1. amorphous InGaZnO4, O atom (bonded to 2 In and 1 Ga; 3.85 Å from the defect) at an O vacancy (charge 0; the missing O was bonded to 2 In, 1 Ga and 1 Zn; nearest metals In at 1.8 Å, Zn at 1.9 Å, Ga at 2.2 Å, In at 2.7 Å and Zn at 3.2 Å): DFT (r2SCAN) (remark: such values missed their lab check; a learned potential made the glass) ¹⁷O quadrupolar coupling constant C_Q 5.46 MHz, η (EFG) 0.46
2. In-Ga-Zn oxide (amorphous, 1:2:1 metal atomic ratio), O atom (bonded to 1 In and 2 Ga at 1.81 to 2.38 Å), defect-free, melt-quenched sample 3: r²SCAN with semicore states (remark: such values missed their lab check; a learned potential made the glass) ¹⁷O quadrupolar coupling constant C_Q 5.79 MHz
3. In-Ga-Zn oxide (amorphous, 2:1:2 metal atomic ratio), O atom (bonded to 2 In and 2 Zn; to 2 In and 1 Zn without the defect; 3.02 Å from the defect) at interstitial H (charge +1; as a hydroxyl; nearest metals Zn at 2.5 Å, Zn at 2.5 Å, Zn at 2.5 Å, In at 2.6 Å and In at 2.7 Å): HSE06 on r²SCAN geometries (remark: such values missed their lab check; a learned potential made the glass; the structure isn't a minimum in HSE06) ¹⁷O quadrupolar coupling constant C_Q -3.08 MHz
4. amorphous In-Ga-Zn oxide (In:Ga:Zn = 4:2:3), O atom (bonded to 1 In, 1 Ga and 1 Zn; to 2 In, 1 Ga and 1 Zn without the defect; 3.26 Å from the defect) at an O vacancy holding two H (charge 0; as two H on metals; the missing O was bonded to 4 In; nearest metals In at 2.1 Å, In at 2.2 Å, In at 2.6 Å, In at 2.6 Å and In at 3.3 Å): HSE06 on r²SCAN geometries (remark: such values missed their lab check; a learned potential made the glass) ¹⁷O quadrupolar coupling constant C_Q 3.86 MHz